First-principles data

Task: estimate the MN12-SX result for CsTl₃K₄S₄ (Pm, monoclinic).
Answer: median energy of the optical transitions 4.960 eV

Q: What does DFT-PBEsol give for iron replacing lead in tetragonal PbTiO₃ (1/8 substitution) (remark: doubtful)?
A: The calculated widest gap near the Fermi level is 1.194 eV and the calculated gap between filled and empty levels is 0.167 eV.

Q: What does DFT-HSE06 give for a (10-10) slab of Sc₃ZnAl₃Ge₂ (P-62m, hexagonal) (5.9 Å thick) (remark: doubtful: it includes the strain energy of another functional's geometry)?
A: The surface energy is 1.20 J/m2.

Q: What does DFT-r2SCAN give for a (001) slab of ScPdGa (Pnma, orthorhombic) (7.5 Å thick)?
A: The surface energy is 1.85 J/m2.

Q: What does DFT-PBEsol give for a (100) slab of SrCaZnP₂ (Cmc2₁, orthorhombic) (8.2 Å thick)?
A: The ionization potential is 3.70 eV.

Task: estimate the DFT-r2SCAN result for a (11-20) slab of LiRuO₃ (R3c, rhombohedral) (10.0 Å thick).
Answer: work function 5.84 eV

Q: What does HSE06+D3 give for H₆SeSBr₂ (R3m, rhombohedral)?
A: The elastic constant C44 is 10.35 GPa, the energy of mixing from H3SBr and H3SeBr in the R3m structure is 0.595 meV/atom and the Poisson's ratio (Hill average) is 0.265.

Q: What does DFT-r2SCAN give for a neutral missing cobalt atom in a sheet of AgCoCl₃ (20-atom supercell) (remark: not the ground state)?
A: The height between the outermost atoms is 7.719 Å, the mean outward shift of the defect site's first shell of neighbours is 0.098 Å and the largest shift of a host atom is 0.523 Å.

Q: What does DFT-HSE06 give for ScTaCo₂Bi₂ (Pmn2₁, orthorhombic)?
A: The calculated band gap is 1.08 eV.

Task: estimate the DFT-r2SCAN result for IrPTe (P2₁/c, monoclinic).
Answer: calculated smallest direct gap 1.249 eV

Task: estimate the r2SCAN+rVV10 result for chlorine replacing sulfur (next to 2 Hf and 1 Zr) in a sheet of HfZrTiS₆ (x_Cl = 3.33%).
Answer: net spin moment of the cell 1 μB and largest spin moment on one atom 0.338 μB

Q: What does r2SCAN0 give for La₂BiSbO₈ (I-4, tetragonal)?
A: The calculated band gap is 4.43 eV.

Task: estimate the DFT-PBEsol result for cadmium replacing aluminum in Ti₅ZnAl₂ (C2/m, monoclinic) (1/8 substitution) (remark: doubtful: it relaxed to a cell whose proportions differ from the given one's by over 8%).
Answer: density of states within about 0.4 eV of the Fermi level 1.005 states/eV per atom

Q: What does DFT-r2SCAN give for a (101) slab of Ba₃Sr₄ (I4/mmm, tetragonal) (4.7 Å thick)?
A: The mean distance to the nearest neighbour is 4.322 Å, the distance between the film's outermost nuclei is 4.329 Å and the shortest distance between two atoms is 4.204 Å.

Q: What does DFT-HSE06 give for N substituting for C (site 3 of 4) in ZrTi5C6 (P4/mmm) (1 in 24)?
A: The density of states within about 0.4 eV of the Fermi level is 0.109 states/eV per atom.

Task: estimate the DFT-r2SCAN result for lead replacing titanium (site 3 of 3) in Hf₂Ti₅N₇ (R-3m, rhombohedral) (x_Pb = 6.67%).
Answer: density of states within about 0.4 eV of the Fermi level 0.375 states/eV per atom

Q: What does DFT-HSE06 give for CoPt₃Ni₂ (C2/m, monoclinic)?
A: The density of states within about 0.2 eV of the Fermi level is 0.243 states/eV per atom, the spin polarisation near the Fermi level is -1.02 % and the largest spin moment on one atom is 2.380 μB.

Task: estimate the DFT-PBEsol result for sulfur replacing selenium (next to 1 Mo and 2 Ti) in a sheet of Ti₂ZrMoSe₈ (1/16 substitution).
Answer: work function 5.28 eV

Q: What does DFT-PBEsol give for Ti₄AlSb (C2/m, monoclinic)?
A: The bulk modulus is 125 GPa.

Task: estimate the DFT-HSE06 result for the (010) surface of GaAlSSe2 (Cc) (11.5 Å film).
Answer: calculated band gap 3.05 eV

Q: What does r2SCAN+D3(BJ) give for a 2D form of ThOHCl (R-3m, rhombohedral) (2 ML)?
A: The electron affinity is 3.81 eV.

Task: estimate the r2SCAN+rVV10 result for copper replacing zinc in ZnCrPO₅ (P-1, triclinic) (1/4 substitution).
Answer: calculated gap between filled and empty levels 0.382 eV

Task: estimate the DFT-PBEsol result for a (11-20) slab of Ta₄AuSiC₂ (P-6m2, hexagonal) (6.3 Å thick).
Answer: surface energy 2.77 J/m2

Q: What does DFT-PBEsol give for Sn substituting for Al in InAlPAs (I212121) (1 in 8)?
A: The calculated widest gap near the Fermi level is 0.906 eV and the calculated gap between filled and empty levels is 0.000 eV.